Computed values

1. RhAgNiAl5 (space group #156), at 6 GPa: HSE06 mean atomic volume 14.5 Å^3/atom
2. Ni5TlP (space group #123): r2SCAN+rVV10 formation enthalpy -0.17 eV/atom